DFT results

## cubic YRhTe in No. 216, conduction electrons
HSE06 + SOC results
maximum PF/τ at room temperature: 17 ×10¹⁰ W/(m K² s)
maximum PF/τ at 600 K: 44 ×10¹⁰ W/(m K² s)
maximum PF/τ at 900 K: 78 ×10¹⁰ W/(m K² s)

## tetragonal Ta<sub>2</sub>Ge in No. 140
PBEsol + SOC results
electron-phonon coupling strength: 0.47
partial λ of the lowest three phonon branches relative to λ<sub>tot</sub>: 39 %
superconducting transition temperature: 0.70 K
superconducting critical temperature T<sub>c</sub> (anisotropic calculation): 0.95 K
McMillan T<sub>c</sub>: 0.79 K
Allen-Dynes superconducting critical temperature: 0.80 K
expt.: Ta2Ge (phase not stated): superconducting temperature 1.6 K

## orthorhombic Hg(OH)F (mercury hydroxyfluoride) in No. 19
r²SCAN results
remark: signs depend on the cell's orientation
second-order NLO tensor element d<sub>14</sub>: 0.75 pm/V

## tetragonal Ca<sub>3</sub>Mn<sub>2</sub>Ge<sub>3</sub>O<sub>12</sub> (calcium manganese germanium garnet) in No. 88
r²SCAN+U results
mean onsite force constant of the calcium atoms: 137 N/m
mean onsite force constant of the manganese atoms: 305 N/m
mean onsite force constant of the germanium atoms: 550 N/m
mean onsite force constant of the oxygen atoms: 230 N/m

## Ca3NiTiO6 in R-3c
r²SCAN+U results
per-axis rms displacement of Ca atoms from equilibrium at 298 K: 0.078 Å
per-axis rms displacement of Ni atoms from equilibrium at 298 K: 0.086 Å
per-axis rms displacement of Ti atoms from equilibrium at 298 K: 0.067 Å
per-axis rms displacement of O atoms from equilibrium at 298 K: 0.086 Å

## tetragonal ScNi<sub>4</sub>As<sub>2</sub> in No. 136
r²SCAN results
per-axis rms displacement of Sc atoms from equilibrium at 298 K: 0.084 Å
per-axis rms displacement of Ni atoms from equilibrium at 298 K: 0.079 Å
per-axis rms displacement of As atoms from equilibrium at 298 K: 0.072 Å

## Cs2PuO2Cl4 in C2/m
r²SCAN+rVV10 and HSE06 results
ε(0): 5.2

## K2Na4Be2O5 in P42/mnm, at 300 K
r²SCAN results
50% quantile of the κ<sub>L</sub>-weighted phonon frequency distribution: 54 cm⁻¹
90% quantile of the κ<sub>L</sub>-weighted phonon frequency distribution: 188 cm⁻¹